{"compound": "Zr2Al4C5 (zirconium aluminum carbide)", "space_group": "R-3m, #166", "method": "G0W0 from r2SCAN", "excited-electron lifetime at 2 eV from one-shot GW [fs]": 7.8, "single-shot GW inelastic MFP of excited electrons at 2 eV [nm]": 4.4, "single-shot GW inelastic MFP of excited electrons at 5 eV [nm]": 1.1, "τh at 2 eV (G₀W₀) [fs]": 3.3, "hole IMFP at 2 eV (G0W0) [nm]": 1.4}